First-principles data

| Crystal | System | Theory | Remark | Result |
|---|---|---|---|---|
| Pd in place of one Rh atom 1.8 Å below the Rh(100) surface | - | RPBE on rescaled rev-vdW-DF2 geometries | the same calculation in rev-vdW-DF2 missed its lab check on pure metals | E_f(Pd_Rh) with respect to solid Pd and Rh 0.37 eV; impurity segregation energy, E(this site) − E(same site type 3.7 Å deep) 0.09 eV |
| In_Ru defect 0.3 Å below the Ru(10-11) surface | - | r²SCAN+rVV10 on rescaled rev-vdW-DF2 geometries | the same calculation in rev-vdW-DF2 missed its lab check on pure metals | substitution energy E_sub with InH3 gas minus 3/2 H2 as the In reservoir and solid Ru as the Ru reservoir -3.34 eV; impurity segregation energy, E(this site) − E(same site type 4.4 Å deep) -2.23 eV |
| Rh_Ti defect 5.1 Å beneath the Si/Ti-terminated (210) surface of TiSi | lattice constants b < c < a | BEEF-vdW on rescaled rev-vdW-DF2 geometries | the same calculation in rev-vdW-DF2 missed its lab check on pure metals | E_f(Rh_Ti) with respect to solid Rh and Ti 1.13 eV |
| substitutional Ru on the Ta site 0.6 Å below the N-terminated ε-TaN(10-11) surface | - | RPBE on rescaled rev-vdW-DF2 geometries | the same calculation in rev-vdW-DF2 missed its lab check on pure metals | E_f(Ru_Ta) with respect to solid Ru and Ta 1.92 eV; impurity segregation energy, E(this site) − E(same site type 3.7 Å deep) -2.12 eV |
| one Sn atom filling a single Si vacancy 2.6 Å beneath the Si/Ti-terminated (0001) facet of Ti5Si3 | - | BEEF-vdW on rescaled rev-vdW-DF2 geometries | the same calculation in rev-vdW-DF2 missed its lab check on pure metals | E_sub (Sn replacing Si, solid α-Sn and solid Si references) 1.65 eV; impurity segregation energy, E(this site) − E(same site type 5.1 Å deep) -0.04 eV |
| Pd in place of one Mo atom 2.3 Å below the stepped Mo(321) surface | - | r²SCAN+rVV10 on rescaled rev-vdW-DF2 geometries | the same calculation in rev-vdW-DF2 missed its lab check on pure metals | E_f(Pd_Mo) with respect to solid Pd and Mo 1.28 eV; impurity segregation energy, E(this site) − E(same site type 4.0 Å deep) 0.37 eV |
| substitutional Ta at a lattice site 3.4 Å below the ferromagnetic Ni(100) surface | - | BEEF-vdW on rescaled rev-vdW-DF2 geometries | the same calculation in rev-vdW-DF2 missed its lab check on pure metals | substitution energy of Ta for Ni relative to solid Ta and ferromagnetic bulk Ni -0.89 eV; impurity segregation energy, E(this site) − E(same site type 5.2 Å deep) 0.01 eV |
| Zr_Si defect 2.5 Å beneath the Ni/Si-terminated (111) surface of NiSi | lattice parameters b < a < c | RPBE on rescaled rev-vdW-DF2 geometries | the same calculation in rev-vdW-DF2 missed its lab check on pure metals; a whole plane shifted sideways, so it may depend on the slab's size | E_f(Zr_Si) with respect to solid Zr and Si 0.04 eV; impurity segregation energy, E(this site) − E(same site type 4.9 Å deep) -0.54 eV |
| one substitutional Pt at a first-layer Ti site on Si/Ti-terminated TiSi2(131) (C54 structure) | axis convention a < b < c | BEEF-vdW on rescaled rev-vdW-DF2 geometries | the same calculation in rev-vdW-DF2 missed its lab check on pure metals | E_f(Pt_Ti) with respect to solid Pt and Ti -0.74 eV; impurity segregation energy, E(this site) − E(same site type 4.6 Å deep) -1.67 eV |
| one Sb atom filling a single Si vacancy 2.1 Å beneath the Sc-terminated (010) facet of ScSi | lattice parameters c < a < b | r²SCAN+rVV10 on rescaled rev-vdW-DF2 geometries | the same calculation in rev-vdW-DF2 missed its lab check on pure metals | substitution energy E_sub with SbH3 gas minus 3/2 H2 as the Sb reservoir and solid Si as the Si reservoir -0.70 eV |
| one In atom filling a single Ni vacancy 4.3 Å beneath the Al-terminated (100) facet of NiAl | - | r²SCAN+rVV10 on rescaled rev-vdW-DF2 geometries | the same calculation in rev-vdW-DF2 missed its lab check on pure metals; the clean slab may be magnetic | reaction energy for substituting In for Ni, consuming InH3(g) and releasing 3/2 H2(g) and ferromagnetic Ni(s) 1.21 eV |